Computed values

Calculations on CaWMnP2 [I-4m2, #119] (uniaxial strain ε = +2% along [100]) with r2SCAN yield a magnetic moment of 0.60 μB/atom.
Calculations on VWFe<sub>4</sub> [F-43m] with SCAN yield a magnetic moment of 1.56 μB/atom.
Calculations on K2NiCoH6 [P-3m1] with HSE06 yield a magnetic moment of 0.10 μB/atom.
Calculations on Rb<sub>2</sub>MnFeC<sub>6</sub>N<sub>6</sub> [Fm-3m] (under uniaxial strain of +1% in the [111] direction) with r2SCAN-L yield a magnetic moment of 0.06 μB/atom.
Calculations on Y<sub>2</sub>PdMn<sub>3</sub>Ga<sub>4</sub> [P-4m2] with HSE12s yield a magnetic moment of 1.29 μB/atom.
With mBEEF, we obtain for Cr<sub>3</sub>Fe<sub>5</sub> [Cmmm] (under biaxial strain of +2% in the (001) plane) (remark: doubtful) a magnetic moment of 0.73 μB/atom.
With r2SCAN, we obtain for IrCo<sub>4</sub>Ni<sub>3</sub> [P3m1] a magnetic moment of 1.29 μB/atom.
With PBEsol+SOC, we obtain for FeCo<sub>4</sub>Si<sub>2</sub> [R-3m] a magnetic moment of 0.62 μB/atom.